First-principles data

| Formula | System | Method | Remark | Quadrupole coupling C_Q of ¹¹⁵In [MHz] |
|---|---|---|---|---|
| amorphous InGaZnO4 (cooled at 270 K/ps) | In atom (bonded to 5 O at 2.08 to 2.29 Å), defect-free, quenched sample 8 | HSE06 on r2SCAN geometries | such values missed their lab check, which had only other elements; a learned potential made the glass | 82 |